LaScMgZn (P4mm) by r²SCAN → ε_2^inter(0.5 eV) 70, ε_2^inter(0.75 eV) 52, ε_2^inter(1 eV) 44, ε_2^inter(1.25 eV) 34, ε_2^inter(1.5 eV) 26, ε_2^inter(2 eV) 19
rhombohedral BaCaIrGa (R3m) by r2SCAN+rVV10 → ε_2^inter(0.5 eV) 104, ε_2^inter(0.75 eV) 58, ε_2^inter(1 eV) 17, ε_2^inter(1.25 eV) 12, ε_2^inter(1.5 eV) 10, ε_2^inter(2 eV) 11
monoclinic Ni6IrCu2 (C2/m) by r²SCAN → mean atomic volume 11.4 Å³/atom
rhombohedral K4Pm3AcO8 (R-3m) by r²SCAN → effective mass of electrons 0.74 mₑ
monoclinic Ta2Mo9 (C2/m) by r²SCAN → ε_2^inter(0.5 eV) 64, ε_2^inter(0.75 eV) 34, ε_2^inter(1 eV) 31, ε_2^inter(1.25 eV) 32, ε_2^inter(1.5 eV) 33, ε_2^inter(2 eV) 29
tetragonal Ca2MgIr3Ge4 (P-4m2) by r²SCAN → mean Bader charge on calcium atoms 1.43 e, mean Bader charge on magnesium atoms 1.58 e, mean Bader charge on iridium atoms -1.35 e, mean Bader charge on germanium atoms -0.10 e
rhombohedral RbCr(CO3)2 (R-3) by r2SCAN+U → mean atomic volume 12.8 Å³/atom
Co2CuAl3 (P4/mmm) by r²SCAN (remark: metallic, and in good metals electrons carry most of the heat) → B/G ratio 1.57, v_l 6.98 km/s, v_t 4.10 km/s, Debye velocity 4.54 km/s, T_Debye 592 K, amorphous limit of the lattice thermal conductivity 1.6 W/(m·K)